Computed values

Crystal, Space group, Theory, Result
CsMgPdF6, "Imma, #74", HSE06 hybrid DFT, sizes of the largest moments within atomic spheres (Pd) 0.60 μB
C10H8CdN6Se2, P21/c, HSE06 hybrid DFT, calculated band gap 3.59 eV
Li6Te2S, I4/mmm, r2SCAN meta-GGA, volume 20.3 Å³/atom
BaCaGa2Si2, "P6_3/mmc, #194", r2SCAN meta-GGA, bulk modulus 56 GPa